Computed values

Formula & Method & Remark & Result \\
\hline
C49-TiSi2 on In2AsP(001) & r2SCAN meta-GGA & - & interface energy 0.475 J/m² \\
CoGa(110) [Pm-3m]/WSe2(0001) [P63/mmc] junction & r²SCAN+rVV10 & - & shortest distance across 2.42 Å; interface dipole 0.726 eV \\
Fm-3m SrSe(100) on P4/ncc Sr3SiO5(101) & r²SCAN+rVV10 with HSE06 band edges & - & valence offset (film less substrate) 1.19 eV; conduction offset (film less substrate) -1.48 eV \\
film of FeCo(110) [Pm-3m] on LaGaO3(001) [Pnma], coincidence cell 2 & r²SCAN+rVV10 with HSE06 band edges & this method failed a lab check: a barrier's change between two metals on one substrate & electron barrier 1.90 eV; hole barrier 3.61 eV \\